DFT results

PaOBr3 [C2/m], +2.4% shear strain between [100] and [010] / CHGNet 0.3.0+D3(BJ) (machine-learned potential) / lowest zone-center optical phonon frequency (negative if imaginary): 21.63 1/cm
orthorhombic calcium magnesium silicide (CaMgSi) [Pnma, #62], uniaxially strained by +1.6% along [001] / PET-OMat-S+D3(BJ) (machine-learned potential) / lowest zone-center optical phonon frequency (negative if imaginary): 119.3 1/cm
D019 trititanium aluminide, -2.25% (0001) biaxial strain / EAM (force field) / lowest zone-center optical phonon frequency (negative if imaginary): 129.0 1/cm
Al2NP [P3m1], +2% biaxial strain in the (0001) plane / PET-MAD-S 1.6 (machine-learned potential) / lowest zone-center optical phonon frequency (negative if imaginary): 170.4 1/cm